Computed values

## Ag2CdSnSTe3 (Cm), -2% uniaxial strain along [010]
DFT-PBEsol results
cell volume per atom: 30.1 Å³/atom